Ti4AlCN4 [R3m] was studied in PET-OMat-S (machine-learned potential), where its ΔHf equals -1.40 eV per atom. In3GaO6 [R-3] (R-3 order with 50% unlike pairs) was studied in MACE-MPA-0 (machine-learned potential), where its ΔHf equals -1.76 eV per atom.